FC6H4NH2 adsorbed on clean Ru(0001) surface (supercell area of 1.01 nm²) was studied in r2SCAN+rVV10, where its nearest-neighbor distance from the molecule's C to surface Ru equals 2.09 Å, its nearest-neighbor distance from the molecule's N to surface Ru equals 2.22 Å, its increase in d(C-C) over its gas-phase value for the adsorbed molecule's most stretched C-C bond equals 5 % and its net Bader charge of the adsorbed molecule equals -0.41 e.